| Formula | Symmetry | Case | Method | Remark | Distance from N to its nearest atom (in the bulk, charge +1) [Å] | Löwdin charge of N (in the bulk, charge +1) [e] |
|---|---|---|---|---|---|---|
| cubic SiC | F-43m | N dopant on the Si sublattice at the C-core Lomer dislocation (pure edge), Burgers vector 1/2⟨110⟩, line along ⟨110⟩, glide plane (001), core structure: 5/7 ring, one defect per 12.3 Å of line | r2SCAN | the crystal between the cell's cores is strongly sheared | 1.68 | 0.04 |